TaVSi (P4/nmm) was studied in r²SCAN, where its real part of the dielectric constant at a wavelength of 633 nm equals 5.9 and its imaginary permittivity ε″ at 633 nm equals 25.
Mg5Pt2 (Ibam) was studied in r²SCAN, where its real part of the dielectric constant at a wavelength of 633 nm equals -15 and its imaginary permittivity ε″ at 633 nm equals 12.
Within r²SCAN, Ni2Ga2Ge (P-3m1) is found to have a real part of the dielectric constant at a wavelength of 633 nm of -1.5 and an imaginary permittivity ε″ at 633 nm of 22.
Within r2SCAN+rVV10, CsHgTe2 (Cccm) is found to have a real part of the dielectric constant at a wavelength of 633 nm of 7.0 and an imaginary permittivity ε″ at 633 nm of 3.5.
Within r2SCAN+rVV10, La2SnTe (R-3m) is found to have a real part of the dielectric constant at a wavelength of 633 nm of 6.8 and an imaginary permittivity ε″ at 633 nm of 11.
Au2ZnGa (P4/mmm) was studied in r²SCAN, where its real part of the dielectric constant at a wavelength of 633 nm equals -23 and its imaginary permittivity ε″ at 633 nm equals 18.
PtTe2Br (C2/m) was studied in r2SCAN+rVV10, where its real part of the dielectric constant at a wavelength of 633 nm equals 11 and its imaginary permittivity ε″ at 633 nm equals 17.
ZrPdCuIn (F-43m) was studied in r²SCAN, where its real part of the dielectric constant at a wavelength of 633 nm equals -0.48 and its imaginary permittivity ε″ at 633 nm equals 14.
Within r²SCAN, La2Ni3PdGe4 (P-4m2) is found to have a real part of the dielectric constant at a wavelength of 633 nm of 1.0 and an imaginary permittivity ε″ at 633 nm of 14.
Y2RhZn (P21/m) was studied in r²SCAN, where its real part of the dielectric constant at a wavelength of 633 nm equals -4.4 and its imaginary permittivity ε″ at 633 nm equals 14.
Within r²SCAN, TiTaSi (Fddd) is found to have a real part of the dielectric constant at a wavelength of 633 nm of 4.9 and an imaginary permittivity ε″ at 633 nm of 23.
Within r²SCAN, Sc5Ni4Ge6 (Immm) is found to have a real part of the dielectric constant at a wavelength of 633 nm of 6.3 and an imaginary permittivity ε″ at 633 nm of 22.
Within r²SCAN, CaIrInGa (C2/m) is found to have a real part of the dielectric constant at a wavelength of 633 nm of -1.3 and an imaginary permittivity ε″ at 633 nm of 14.
Within r²SCAN, Ca2ZnGa (P4/mmm) is found to have a real part of the dielectric constant at a wavelength of 633 nm of -6.0 and an imaginary permittivity ε″ at 633 nm of 9.3.
TaNiSe3 (P21/m) was studied in r2SCAN+rVV10, where its real part of the dielectric constant at a wavelength of 633 nm equals 5.9 and its imaginary permittivity ε″ at 633 nm equals 13.
Within r²SCAN, Ba2Ag5Zn5 (Pmmm) is found to have a real part of the dielectric constant at a wavelength of 633 nm of -13 and an imaginary permittivity ε″ at 633 nm of 14.